Calculated properties

crystal; symmetry; method; result
AlTa4Te6Se2; Imm2; r²SCAN+rVV10; electron effective mass 1.00 m_e
AlCuIrCa2; Imm2; r²SCAN; bulk modulus 73 GPa